First-principles data

With r²SCAN, we obtain for MnAu2Sn3 (P3m1, No. 156) a ΔE_f of -0.15 eV/atom.
With r²SCAN, we obtain for Zn2ZrO4 (Pca21, No. 29) a ΔE_f of -2.50 eV/atom.